Relaxed structures from a DFT study of Al(N(CH3)2)3 adsorbed on Al-terminated RuAl(100) precovered with 1.9 tmm per nm²

They can include metastable forms and reference structures, such as a clean host or a free molecule. Learned potentials proposed many of the starting structures, and made any amorphous part.

A slab (Al73C18H36N3Ru54), relaxed in rev-vdW-DF2 with the first 72 atoms held:
184
Lattice="12.6974 0 0 0 12.6974 0 0 0 30" pbc="T T F"
Al 0 0 6
Al 4.233 0 6
Al 8.465 0 6
Al 2.116 2.116 6
Al 6.349 2.116 6
Al 10.581 2.116 6
Al 0 4.233 6
Al 4.233 4.233 6
Al 8.465 4.233 6
Al 2.116 6.349 6
Al 6.349 6.349 6
Al 10.581 6.349 6
Al 0 8.465 6
Al 4.233 8.465 6
Al 8.465 8.465 6
Al 2.116 10.581 6
Al 6.349 10.581 6
Al 10.581 10.581 6
Ru 2.116 0 7.496
Ru 6.349 0 7.496
Ru 10.581 0 7.496
Ru 0 2.116 7.496
Ru 4.233 2.116 7.496
Ru 8.465 2.116 7.496
Ru 2.116 4.233 7.496
Ru 6.349 4.233 7.496
Ru 10.581 4.233 7.496
Ru 0 6.349 7.496
Ru 4.233 6.349 7.496
Ru 8.465 6.349 7.496
Ru 2.116 8.465 7.496
Ru 6.349 8.465 7.496
Ru 10.581 8.465 7.496
Ru 0 10.581 7.496
Ru 4.233 10.581 7.496
Ru 8.465 10.581 7.496
Al 0 0 8.993
Al 4.233 0 8.993
Al 8.465 0 8.993
Al 2.116 2.116 8.993
Al 6.349 2.116 8.993
Al 10.581 2.116 8.993
Al 0 4.233 8.993
Al 4.233 4.233 8.993
Al 8.465 4.233 8.993
Al 2.116 6.349 8.993
Al 6.349 6.349 8.993
Al 10.581 6.349 8.993
Al 0 8.465 8.993
Al 4.233 8.465 8.993
Al 8.465 8.465 8.993
Al 2.116 10.581 8.993
Al 6.349 10.581 8.993
Al 10.581 10.581 8.993
Ru 2.116 0 10.489
Ru 6.349 0 10.489
Ru 10.581 0 10.489
Ru 0 2.116 10.489
Ru 4.233 2.116 10.489
Ru 8.465 2.116 10.489
Ru 2.116 4.233 10.489
Ru 6.349 4.233 10.489
Ru 10.581 4.233 10.489
Ru 0 6.349 10.489
Ru 4.233 6.349 10.489
Ru 8.465 6.349 10.489
Ru 2.116 8.465 10.489
Ru 6.349 8.465 10.489
Ru 10.581 8.465 10.489
Ru 0 10.581 10.489
Ru 4.233 10.581 10.489
Ru 8.465 10.581 10.489
Al 8.464 0.013 11.941
Al 2.096 2.121 11.929
Al 6.35 2.117 11.926
Al 10.59 2.118 11.935
Al 8.467 4.222 11.938
Al 8.46 8.464 11.94
Al 0.004 12.684 11.942
Al 0.011 4.274 11.966
Al 4.24 4.285 11.991
Al 6.302 6.371 11.985
Al 10.611 6.361 11.978
Al 0.046 8.46 12.013
Al 2.128 10.547 11.992
Al 6.325 10.557 11.966
Al 10.586 10.568 11.956
Al 4.241 12.657 11.962
Al 2.13 6.37 12.069
Al 4.178 8.446 12.063
Ru 4.202 2.102 13.397
Ru 8.48 2.116 13.434
Ru 8.455 6.31 13.421
Ru 8.458 10.622 13.417
Ru 2.151 0.047 13.502
Ru 0.011 2.112 13.458
Ru 2.162 4.178 13.526
Ru 6.365 4.275 13.49
Ru 10.557 4.269 13.505
Ru 6.314 8.457 13.541
Ru 10.601 8.468 13.528
Ru 12.641 10.578 13.512
Ru 6.354 12.655 13.498
Ru 10.559 12.665 13.508
Ru 12.667 6.408 13.624
Ru 4.299 10.596 13.589
Ru 4.276 6.323 13.721
Ru 2.097 8.398 13.955
Al 6.343 2.115 14.611
Al 8.457 8.467 14.628
Al 12.689 0.004 14.708
Al 10.595 2.119 14.689
Al 12.679 4.216 14.692
Al 2.12 10.678 14.68
Al 4.28 0.074 14.949
Al 8.447 0.087 14.876
Al 2.085 2.111 14.922
Al 8.453 4.143 14.877
Al 4.327 4.076 14.979
Al 2.132 6.077 14.994
Al 6.485 6.345 15.022
Al 10.432 6.365 14.978
Al 12.543 8.623 15.044
Al 6.49 10.577 14.99
Al 10.423 10.581 14.974
Al 4.347 8.533 15.067
Al 2.048 8.181 16.527
H 12.425 6.183 16.807
H 1.265 11.007 16.797
H 3.205 10.768 16.893
C 8.49 0.051 17.017
C 4.288 0.653 17.02
C 2.309 2.109 17.046
C 4.577 3.149 16.953
C 8.529 4.142 17.021
N 1.829 6.291 17.029
C 9.754 6.287 17.029
C 7.197 10.649 17.034
C 9.732 10.615 17.018
C 3.732 1.98 17.102
H 5.647 2.914 17.081
C 8.499 5.558 17.121
C 7.218 6.231 17.059
N 3.829 8.75 17.131
C 8.473 11.33 17.11
H 0.5 4.644 17.233
N 0.426 9.056 17.171
H 5.334 0.575 17.342
H 7.589 0.585 17.339
H 9.421 0.557 17.296
H 1.885 3.071 17.346
H 9.47 3.643 17.278
H 9.663 9.564 17.332
H 1.733 1.255 17.422
H 7.637 3.599 17.35
C 0.524 5.742 17.412
H 7.257 7.266 17.419
H 9.669 7.332 17.36
H 7.238 9.605 17.371
H 12.329 11.022 17.44
C 0.591 10.487 17.492
H 3.656 12.609 17.52
H 4.315 3.958 17.638
H 6.435 5.656 17.578
H 3.801 5.809 17.625
H 10.55 5.766 17.579
C 3.725 10.134 17.62
H 10.516 11.138 17.579
H 6.417 11.211 17.564
H 5.026 7.1 17.735
H 4.721 10.572 17.758
C 2.783 5.752 18.011
H 11.79 7.604 18.015
C 4.715 8.077 18.1
H 2.555 4.698 18.222
H 5.623 8.682 18.244
C 12.317 8.514 18.295
H 0.317 5.896 18.486
H 1.006 10.616 18.508
H 11.554 9.248 18.596
H 3.197 10.182 18.591
H 2.725 6.295 18.972
H 4.237 7.963 19.088
H 0.246 8.308 19.183

A slab (Al73C18H36N3Ru54), relaxed in rev-vdW-DF2 with the first 72 atoms held:
184
Lattice="12.6974 0 0 0 12.6974 0 0 0 30" pbc="T T F"
Al 0 0 6
Al 4.233 0 6
Al 8.465 0 6
Al 2.116 2.116 6
Al 6.349 2.116 6
Al 10.581 2.116 6
Al 0 4.233 6
Al 4.233 4.233 6
Al 8.465 4.233 6
Al 2.116 6.349 6
Al 6.349 6.349 6
Al 10.581 6.349 6
Al 0 8.465 6
Al 4.233 8.465 6
Al 8.465 8.465 6
Al 2.116 10.581 6
Al 6.349 10.581 6
Al 10.581 10.581 6
Ru 2.116 0 7.496
Ru 6.349 0 7.496
Ru 10.581 0 7.496
Ru 0 2.116 7.496
Ru 4.233 2.116 7.496
Ru 8.465 2.116 7.496
Ru 2.116 4.233 7.496
Ru 6.349 4.233 7.496
Ru 10.581 4.233 7.496
Ru 0 6.349 7.496
Ru 4.233 6.349 7.496
Ru 8.465 6.349 7.496
Ru 2.116 8.465 7.496
Ru 6.349 8.465 7.496
Ru 10.581 8.465 7.496
Ru 0 10.581 7.496
Ru 4.233 10.581 7.496
Ru 8.465 10.581 7.496
Al 0 0 8.993
Al 4.233 0 8.993
Al 8.465 0 8.993
Al 2.116 2.116 8.993
Al 6.349 2.116 8.993
Al 10.581 2.116 8.993
Al 0 4.233 8.993
Al 4.233 4.233 8.993
Al 8.465 4.233 8.993
Al 2.116 6.349 8.993
Al 6.349 6.349 8.993
Al 10.581 6.349 8.993
Al 0 8.465 8.993
Al 4.233 8.465 8.993
Al 8.465 8.465 8.993
Al 2.116 10.581 8.993
Al 6.349 10.581 8.993
Al 10.581 10.581 8.993
Ru 2.116 0 10.489
Ru 6.349 0 10.489
Ru 10.581 0 10.489
Ru 0 2.116 10.489
Ru 4.233 2.116 10.489
Ru 8.465 2.116 10.489
Ru 2.116 4.233 10.489
Ru 6.349 4.233 10.489
Ru 10.581 4.233 10.489
Ru 0 6.349 10.489
Ru 4.233 6.349 10.489
Ru 8.465 6.349 10.489
Ru 2.116 8.465 10.489
Ru 6.349 8.465 10.489
Ru 10.581 8.465 10.489
Ru 0 10.581 10.489
Ru 4.233 10.581 10.489
Ru 8.465 10.581 10.489
Al 2.118 2.123 11.95
Al 4.233 8.462 11.948
Al 8.48 8.467 11.936
Al 2.138 10.592 11.931
Al 0.001 0.027 11.95
Al 4.268 0.011 12.015
Al 6.338 2.106 11.994
Al 10.585 2.133 11.963
Al 4.248 4.227 11.982
Al 8.469 4.205 11.98
Al 12.687 4.246 12.004
Al 6.333 6.327 11.96
Al 10.602 6.338 11.979
Al 2.105 6.356 11.979
Al 12.694 8.434 11.957
Al 6.338 10.607 11.998
Al 10.546 10.574 11.954
Al 8.442 12.694 11.975
Ru 8.472 6.301 13.427
Ru 2.09 8.466 13.44
Ru 12.661 10.589 13.405
Ru 2.091 0.002 13.484
Ru 4.231 2.129 13.532
Ru 8.457 2.107 13.48
Ru 12.692 2.108 13.532
Ru 2.12 4.277 13.452
Ru 6.349 8.412 13.469
Ru 10.635 8.458 13.508
Ru 4.261 10.607 13.539
Ru 8.438 10.583 13.493
Ru 10.626 12.669 13.507
Ru 6.321 4.282 13.587
Ru 10.627 4.272 13.587
Ru 4.256 6.31 13.561
Ru 12.649 6.374 13.622
Ru 6.316 12.659 14.006
Al 8.497 8.43 14.645
Al 2.101 2.146 14.702
Al 10.585 2.115 14.739
Al 4.202 8.446 14.686
Al 2.096 10.56 14.652
Al 8.587 0.002 14.768
Al 6.35 2.228 14.809
Al 8.486 4.181 14.899
Al 2.098 6.435 14.881
Al 6.373 10.341 14.945
Al 10.526 10.547 14.891
Al 4.021 0.027 14.991
Al 0.127 4.239 15.023
Al 4.117 4.258 15.039
Al 6.472 6.366 15.015
Al 10.475 6.387 15.02
Al 0.033 8.592 14.966
Al 0.017 12.609 14.957
Al 6.154 12.41 16.65
N 6.3 10.43 16.94
N 4.253 0.073 17.011
H 8.816 1.243 17.006
H 4.768 2.131 17.039
C 8.538 4.249 17.046
C 1.952 6.478 17.03
C 0.163 9.388 17
C 10.696 10.536 17.021
C 12.689 11.952 16.988
C 0.923 4.24 17.055
C 3.477 4.556 17.079
C 2.115 5.077 17.14
C 8.496 5.664 17.135
C 7.194 6.314 17.052
C 9.75 6.398 17.053
H 4.337 9.621 17.05
C 12.111 10.626 17.09
H 0.961 6.882 17.245
H 8.331 10.901 17.25
H 1.087 3.186 17.323
H 9.48 3.764 17.324
H 1.23 9.463 17.255
H 3.065 11.017 17.294
H 1.029 12.017 17.312
H 3.057 1.772 17.403
H 7.643 3.703 17.367
H 4.201 5.304 17.44
H 2.781 7.111 17.365
H 7.215 7.343 17.422
H 9.676 7.451 17.362
H 5.635 8.471 17.427
H 7.963 9.174 17.419
H 10.253 9.591 17.352
H 10.165 11.424 17.375
H 12.072 0.021 17.483
C 5.313 9.519 17.541
C 4.099 1.428 17.553
H 3.595 3.631 17.641
H 0.085 4.653 17.641
H 6.414 5.737 17.573
H 10.565 5.898 17.6
H 12.386 8.583 17.582
C 7.583 10.195 17.615
C 3.423 11.892 17.855
N 7.094 0.534 18.006
C 8.463 0.993 18.023
H 2.542 12.448 18.209
H 9.162 0.239 18.454
H 4.322 1.468 18.633
H 8.58 1.909 18.635
H 5.184 9.713 18.621
H 7.49 10.32 18.709
H 3.957 11.537 18.751
C 6.651 0.322 19.376
H 5.652 12.563 19.417
H 6.607 1.273 19.946
H 7.34 12.348 19.934

A slab (Al73C18H36N3Ru54), relaxed in rev-vdW-DF2 with the first 72 atoms held:
184
Lattice="12.6974 0 0 0 12.6974 0 0 0 30" pbc="T T F"
Al 0 0 6
Al 4.233 0 6
Al 8.465 0 6
Al 2.116 2.116 6
Al 6.349 2.116 6
Al 10.581 2.116 6
Al 0 4.233 6
Al 4.233 4.233 6
Al 8.465 4.233 6
Al 2.116 6.349 6
Al 6.349 6.349 6
Al 10.581 6.349 6
Al 0 8.465 6
Al 4.233 8.465 6
Al 8.465 8.465 6
Al 2.116 10.581 6
Al 6.349 10.581 6
Al 10.581 10.581 6
Ru 2.116 0 7.496
Ru 6.349 0 7.496
Ru 10.581 0 7.496
Ru 0 2.116 7.496
Ru 4.233 2.116 7.496
Ru 8.465 2.116 7.496
Ru 2.116 4.233 7.496
Ru 6.349 4.233 7.496
Ru 10.581 4.233 7.496
Ru 0 6.349 7.496
Ru 4.233 6.349 7.496
Ru 8.465 6.349 7.496
Ru 2.116 8.465 7.496
Ru 6.349 8.465 7.496
Ru 10.581 8.465 7.496
Ru 0 10.581 7.496
Ru 4.233 10.581 7.496
Ru 8.465 10.581 7.496
Al 0 0 8.993
Al 4.233 0 8.993
Al 8.465 0 8.993
Al 2.116 2.116 8.993
Al 6.349 2.116 8.993
Al 10.581 2.116 8.993
Al 0 4.233 8.993
Al 4.233 4.233 8.993
Al 8.465 4.233 8.993
Al 2.116 6.349 8.993
Al 6.349 6.349 8.993
Al 10.581 6.349 8.993
Al 0 8.465 8.993
Al 4.233 8.465 8.993
Al 8.465 8.465 8.993
Al 2.116 10.581 8.993
Al 6.349 10.581 8.993
Al 10.581 10.581 8.993
Ru 2.116 0 10.489
Ru 6.349 0 10.489
Ru 10.581 0 10.489
Ru 0 2.116 10.489
Ru 4.233 2.116 10.489
Ru 8.465 2.116 10.489
Ru 2.116 4.233 10.489
Ru 6.349 4.233 10.489
Ru 10.581 4.233 10.489
Ru 0 6.349 10.489
Ru 4.233 6.349 10.489
Ru 8.465 6.349 10.489
Ru 2.116 8.465 10.489
Ru 6.349 8.465 10.489
Ru 10.581 8.465 10.489
Ru 0 10.581 10.489
Ru 4.233 10.581 10.489
Ru 8.465 10.581 10.489
Al 2.099 2.131 11.938
Al 6.35 2.104 11.926
Al 10.603 2.101 11.948
Al 0.011 4.241 11.944
Al 8.457 4.248 11.939
Al 10.58 6.351 11.941
Al 12.691 12.685 11.945
Al 8.462 0.004 11.961
Al 4.232 4.276 11.988
Al 2.147 6.373 12.023
Al 6.311 6.374 11.981
Al 0.032 8.475 11.977
Al 8.439 8.458 11.981
Al 2.141 10.549 12.007
Al 6.344 10.561 11.976
Al 10.586 10.593 11.958
Al 4.246 12.657 11.968
Al 4.195 8.455 12.07
Ru 4.197 2.102 13.408
Ru 8.51 2.148 13.411
Ru 2.156 0.045 13.491
Ru 0.006 2.11 13.453
Ru 6.348 4.236 13.477
Ru 10.544 4.205 13.491
Ru 8.455 6.299 13.5
Ru 0.024 6.363 13.473
Ru 10.538 8.493 13.482
Ru 8.486 10.617 13.477
Ru 12.659 10.583 13.501
Ru 6.367 12.644 13.509
Ru 10.528 12.693 13.541
Ru 2.161 4.203 13.554
Ru 6.351 8.496 13.562
Ru 4.318 10.601 13.616
Ru 4.186 6.33 13.68
Ru 2.112 8.438 13.995
Al 6.354 2.096 14.6
Al 12.685 0.011 14.693
Al 12.675 4.215 14.674
Al 10.582 6.333 14.683
Al 2.133 10.718 14.739
Al 6.355 6.335 14.761
Al 12.534 8.493 14.794
Al 2.057 2.11 14.918
Al 10.656 2.111 14.896
Al 8.47 8.392 14.878
Al 4.283 0.084 14.966
Al 8.433 0.198 14.977
Al 4.3 4.07 15.002
Al 8.439 4.156 14.964
Al 2.039 6.146 15.041
Al 6.547 10.595 15.043
Al 10.49 10.606 14.989
Al 4.385 8.52 15.076
Al 2.073 8.344 16.632
H 0.6 11.069 16.791
C 4.25 0.657 17.031
C 8.371 1.054 17.009
C 2.239 2.066 17.04
C 10.56 2.176 17.028
C 4.481 3.169 16.983
C 8.529 3.592 17.021
N 1.653 6.455 17.037
H 12.249 6.853 16.951
C 8.623 8.38 17.005
C 9.948 10.447 17.05
C 3.663 1.972 17.11
C 9.141 2.282 17.111
H 5.549 2.963 17.148
N 4.006 8.64 17.074
C 8.655 9.799 17.133
C 7.38 10.498 17.07
H 3.294 10.643 17.09
H 12.677 5.141 17.234
H 7.308 1.179 17.264
H 11 1.222 17.343
H 1.779 3.012 17.338
H 11.142 3.049 17.348
H 9.542 7.84 17.259
H 7.714 7.864 17.328
H 5.292 0.595 17.371
H 1.679 1.19 17.389
H 7.496 3.635 17.389
H 9.992 11.469 17.44
H 9.141 4.388 17.474
C 0.266 6.191 17.461
H 5.101 6.852 17.451
H 10.754 9.827 17.468
H 7.391 11.522 17.456
H 3.628 12.589 17.508
H 8.81 0.26 17.626
H 3.546 5.726 17.613
H 6.615 9.912 17.585
H 4.166 3.959 17.672
C 3.942 9.986 17.686
H 4.925 10.473 17.73
N 1.024 9.289 17.848
C 0.711 10.703 17.827
C 4.851 7.802 17.947
C 2.518 5.727 17.976
H 2.185 4.683 18.074
H 5.799 8.314 18.173
H 12.452 10.915 18.345
H 1.487 11.325 18.331
H 0.148 6.336 18.548
H 3.528 9.934 18.708
H 4.362 7.585 18.912
H 2.498 6.17 18.988
C 0.965 8.836 19.233
H 1.337 7.811 19.347
H 12.627 8.868 19.63
H 1.578 9.481 19.9

A slab (Al73C18H36N3Ru54), relaxed in rev-vdW-DF2 with the first 72 atoms held:
184
Lattice="12.6974 0 0 0 12.6974 0 0 0 30" pbc="T T F"
Al 0 0 6
Al 4.233 0 6
Al 8.465 0 6
Al 2.116 2.116 6
Al 6.349 2.116 6
Al 10.581 2.116 6
Al 0 4.233 6
Al 4.233 4.233 6
Al 8.465 4.233 6
Al 2.116 6.349 6
Al 6.349 6.349 6
Al 10.581 6.349 6
Al 0 8.465 6
Al 4.233 8.465 6
Al 8.465 8.465 6
Al 2.116 10.581 6
Al 6.349 10.581 6
Al 10.581 10.581 6
Ru 2.116 0 7.496
Ru 6.349 0 7.496
Ru 10.581 0 7.496
Ru 0 2.116 7.496
Ru 4.233 2.116 7.496
Ru 8.465 2.116 7.496
Ru 2.116 4.233 7.496
Ru 6.349 4.233 7.496
Ru 10.581 4.233 7.496
Ru 0 6.349 7.496
Ru 4.233 6.349 7.496
Ru 8.465 6.349 7.496
Ru 2.116 8.465 7.496
Ru 6.349 8.465 7.496
Ru 10.581 8.465 7.496
Ru 0 10.581 7.496
Ru 4.233 10.581 7.496
Ru 8.465 10.581 7.496
Al 0 0 8.993
Al 4.233 0 8.993
Al 8.465 0 8.993
Al 2.116 2.116 8.993
Al 6.349 2.116 8.993
Al 10.581 2.116 8.993
Al 0 4.233 8.993
Al 4.233 4.233 8.993
Al 8.465 4.233 8.993
Al 2.116 6.349 8.993
Al 6.349 6.349 8.993
Al 10.581 6.349 8.993
Al 0 8.465 8.993
Al 4.233 8.465 8.993
Al 8.465 8.465 8.993
Al 2.116 10.581 8.993
Al 6.349 10.581 8.993
Al 10.581 10.581 8.993
Ru 2.116 0 10.489
Ru 6.349 0 10.489
Ru 10.581 0 10.489
Ru 0 2.116 10.489
Ru 4.233 2.116 10.489
Ru 8.465 2.116 10.489
Ru 2.116 4.233 10.489
Ru 6.349 4.233 10.489
Ru 10.581 4.233 10.489
Ru 0 6.349 10.489
Ru 4.233 6.349 10.489
Ru 8.465 6.349 10.489
Ru 2.116 8.465 10.489
Ru 6.349 8.465 10.489
Ru 10.581 8.465 10.489
Ru 0 10.581 10.489
Ru 4.233 10.581 10.489
Ru 8.465 10.581 10.489
Al 12.684 4.228 11.948
Al 6.359 6.349 11.917
Al 2.091 6.359 11.937
Al 2.122 2.087 11.983
Al 6.354 2.11 11.952
Al 10.572 2.139 11.96
Al 4.237 4.196 11.954
Al 8.476 4.224 11.967
Al 10.599 6.356 11.981
Al 4.236 8.502 11.977
Al 8.483 8.482 11.969
Al 12.693 8.477 11.963
Al 2.132 10.604 12.036
Al 6.341 10.589 11.966
Al 10.587 10.568 11.981
Al 0.036 12.687 11.974
Al 4.178 12.674 12.041
Al 8.436 12.695 11.974
Ru 10.53 0.016 13.428
Ru 4.198 6.329 13.396
Ru 8.512 6.354 13.435
Ru 4.237 2.123 13.539
Ru 12.669 2.11 13.473
Ru 8.501 2.156 13.548
Ru 6.358 4.231 13.466
Ru 2.147 4.276 13.496
Ru 0.002 6.341 13.465
Ru 2.164 8.424 13.536
Ru 6.37 8.468 13.459
Ru 0.004 10.587 13.523
Ru 6.332 12.695 13.478
Ru 10.537 4.21 13.572
Ru 10.539 8.509 13.585
Ru 4.22 10.544 13.642
Ru 8.503 10.554 13.572
Ru 2.138 12.655 13.999
Al 6.353 6.349 14.606
Al 6.38 2.142 14.726
Al 2.094 2.238 14.743
Al 12.689 4.23 14.707
Al 12.689 8.442 14.7
Al 6.379 10.553 14.747
Al 12.56 0.018 14.757
Al 8.389 0.016 14.873
Al 4.271 4.301 14.928
Al 2.063 6.345 14.918
Al 10.648 6.353 14.904
Al 4.413 0.023 15.01
Al 10.57 2.052 14.996
Al 8.429 4.361 15.005
Al 4.318 8.295 14.967
Al 8.438 8.354 15.01
Al 2.121 10.35 15.023
Al 10.57 10.726 15.014
Al 2.201 12.51 16.654
H 12.546 10.319 16.784
H 1.039 2.633 16.926
C 4.574 7.331 16.921
N 4.182 0.149 17.001
C 8.406 0.087 17.011
C 10.504 1.4 17.035
H 3.538 2.174 16.985
C 4.241 4.837 17.001
C 8.406 5.109 17.041
C 2.291 6.337 17.044
C 10.556 6.323 17.045
H 5.637 7.064 17.028
N 1.932 10.575 17.046
C 9.816 0.127 17.118
C 3.708 6.174 17.083
C 9.136 6.367 17.137
C 8.487 7.667 17.056
C 10.55 11.574 17.058
H 7.86 0.996 17.287
H 5.279 4.733 17.342
H 7.352 5.183 17.342
H 11.042 5.383 17.332
H 1.898 7.316 17.33
H 5.43 11.139 17.334
H 7.925 11.851 17.317
H 11.545 1.341 17.366
H 5.235 1.958 17.435
H 1.692 5.502 17.428
H 11.1 7.218 17.37
H 7.454 7.68 17.427
H 11.573 11.726 17.41
C 4.221 1.519 17.539
H 9.96 2.22 17.529
H 3.585 4.097 17.473
H 9.078 8.457 17.545
H 0.677 8.931 17.513
C 0.634 10.038 17.486
H 3.926 10.051 17.529
H 8.903 4.299 17.598
H 4.353 8.129 17.635
H 10.06 10.765 17.627
C 5.151 12.088 17.816
N 1.254 0.775 17.928
C 1.069 2.211 17.95
H 6.068 12.681 17.931
C 2.932 10.025 17.976
H 2.688 8.98 18.218
H 0.111 2.496 18.431
H 1.87 2.744 18.508
H 0.351 10.375 18.498
H 3.94 1.537 18.607
H 4.766 11.875 18.828
H 2.954 10.578 18.932
C 1.123 0.273 19.289
H 1.339 11.897 19.349
H 0.096 0.431 19.681
H 1.815 0.789 19.99

A slab (Al73C18H36N3Ru54), relaxed in rev-vdW-DF2 with the first 72 atoms held:
184
Lattice="12.6974 0 0 0 12.6974 0 0 0 30" pbc="T T F"
Al 0 0 6
Al 4.233 0 6
Al 8.465 0 6
Al 2.116 2.116 6
Al 6.349 2.116 6
Al 10.581 2.116 6
Al 0 4.233 6
Al 4.233 4.233 6
Al 8.465 4.233 6
Al 2.116 6.349 6
Al 6.349 6.349 6
Al 10.581 6.349 6
Al 0 8.465 6
Al 4.233 8.465 6
Al 8.465 8.465 6
Al 2.116 10.581 6
Al 6.349 10.581 6
Al 10.581 10.581 6
Ru 2.116 0 7.496
Ru 6.349 0 7.496
Ru 10.581 0 7.496
Ru 0 2.116 7.496
Ru 4.233 2.116 7.496
Ru 8.465 2.116 7.496
Ru 2.116 4.233 7.496
Ru 6.349 4.233 7.496
Ru 10.581 4.233 7.496
Ru 0 6.349 7.496
Ru 4.233 6.349 7.496
Ru 8.465 6.349 7.496
Ru 2.116 8.465 7.496
Ru 6.349 8.465 7.496
Ru 10.581 8.465 7.496
Ru 0 10.581 7.496
Ru 4.233 10.581 7.496
Ru 8.465 10.581 7.496
Al 0 0 8.993
Al 4.233 0 8.993
Al 8.465 0 8.993
Al 2.116 2.116 8.993
Al 6.349 2.116 8.993
Al 10.581 2.116 8.993
Al 0 4.233 8.993
Al 4.233 4.233 8.993
Al 8.465 4.233 8.993
Al 2.116 6.349 8.993
Al 6.349 6.349 8.993
Al 10.581 6.349 8.993
Al 0 8.465 8.993
Al 4.233 8.465 8.993
Al 8.465 8.465 8.993
Al 2.116 10.581 8.993
Al 6.349 10.581 8.993
Al 10.581 10.581 8.993
Ru 2.116 0 10.489
Ru 6.349 0 10.489
Ru 10.581 0 10.489
Ru 0 2.116 10.489
Ru 4.233 2.116 10.489
Ru 8.465 2.116 10.489
Ru 2.116 4.233 10.489
Ru 6.349 4.233 10.489
Ru 10.581 4.233 10.489
Ru 0 6.349 10.489
Ru 4.233 6.349 10.489
Ru 8.465 6.349 10.489
Ru 2.116 8.465 10.489
Ru 6.349 8.465 10.489
Ru 10.581 8.465 10.489
Ru 0 10.581 10.489
Ru 4.233 10.581 10.489
Ru 8.465 10.581 10.489
Al 2.116 6.347 11.942
Al 8.464 8.465 11.933
Al 2.117 10.589 11.949
Al 4.249 0.009 11.966
Al 8.464 0.012 11.966
Al 12.681 0.008 11.965
Al 2.116 2.098 11.956
Al 6.344 2.125 11.993
Al 10.585 2.126 11.992
Al 4.259 4.234 11.98
Al 8.464 4.222 11.991
Al 12.67 4.235 11.981
Al 6.36 6.32 11.973
Al 10.57 6.319 11.973
Al 0.016 8.463 11.952
Al 4.217 8.463 11.953
Al 6.353 10.598 11.969
Al 10.576 10.598 11.969
Ru 2.116 4.198 13.43
Ru 6.309 8.461 13.428
Ru 10.621 8.458 13.426
Ru 2.116 0.006 13.477
Ru 8.464 2.121 13.532
Ru 0.021 2.153 13.55
Ru 4.28 6.347 13.52
Ru 8.466 6.336 13.501
Ru 12.651 6.349 13.522
Ru 2.116 8.479 13.455
Ru 4.271 10.56 13.533
Ru 8.463 10.591 13.509
Ru 12.66 10.559 13.531
Ru 4.21 2.153 13.552
Ru 6.299 4.284 13.65
Ru 10.629 4.283 13.648
Ru 6.355 12.655 13.574
Ru 10.574 12.657 13.571
Al 2.117 6.344 14.638
Al 8.465 8.461 14.629
Al 2.117 10.591 14.715
Al 0.011 12.69 14.748
Al 6.327 2.114 14.781
Al 10.602 2.114 14.781
Al 8.464 4.253 14.8
Al 4.22 12.69 14.751
Al 8.465 12.684 14.807
Al 2.115 2.067 14.933
Al 0.076 8.444 14.901
Al 4.156 8.443 14.9
Al 0.13 4.283 15.017
Al 4.099 4.283 15.02
Al 6.379 6.485 15.019
Al 10.554 6.482 15.018
Al 6.376 10.441 15.005
Al 10.554 10.443 14.992
C 4.243 8.449 17.021
C 12.679 8.481 17.044
C 10.552 9.741 17.012
C 6.343 9.753 17.047
C 2.106 2.188 17.062
C 0.838 4.307 17.054
C 3.385 4.303 17.06
C 6.37 7.201 17.055
C 10.577 7.19 17.06
C 5.664 8.469 17.134
C 11.255 8.472 17.128
C 2.11 3.613 17.151
H 3.743 7.523 17.329
H 0.503 9.414 17.289
H 3.706 9.353 17.327
H 9.497 9.688 17.314
H 1.186 1.685 17.38
H 3.017 1.675 17.391
H 0.878 5.364 17.353
H 3.347 5.358 17.368
H 7.418 7.248 17.379
H 9.531 7.216 17.391
H 0.509 7.578 17.373
H 7.387 9.73 17.389
H 0.026 3.785 17.585
H 4.194 3.775 17.587
H 5.841 6.389 17.579
H 11.129 6.388 17.575
H 11.06 10.549 17.56
H 5.789 10.558 17.554
H 2.116 11.503 17.739
H 0.418 11.607 18.286
C 1.461 11.584 18.642
H 1.682 12.574 19.094
H 2.568 7.65 19.282
H 3.792 10.412 19.293
H 1.759 6.069 19.487
N 1.678 10.499 19.569
H 9.503 9.38 19.713
H 10.417 11.683 19.784
C 2.053 7.004 20.009
Al 0.415 9.336 20.11
C 3.032 10.5 20.096
H 10.532 8.019 20.213
C 10.272 9.062 20.445
N 11.443 9.917 20.388
N 0.908 7.683 20.583
C 11.101 11.314 20.578
H 3.253 11.437 20.648
H 12.003 11.945 20.57
H 2.794 6.716 20.784
H 3.184 9.658 20.788
H 12.492 5.931 21.063
H 9.795 9.085 21.446
C 0.202 6.849 21.537
H 10.586 11.479 21.546
H 12.061 7.394 21.994
H 0.872 6.517 22.356
